H_i defect in amorphous In-Ga oxide, cation ratio In:Ga = 1:5, 180-atom model no. 8 | r2SCAN + transition-state theory (remark: a learned potential made the glass; not checked against measurements) | proton diffusivity relative to that of the deuteron at 100 °C 3.1 | proton diffusivity relative to that of the deuteron at 200 °C 2.6 | proton diffusivity relative to that of the deuteron at 300 °C 2.2 | proton diffusivity relative to that of the deuteron at 400 °C 2.0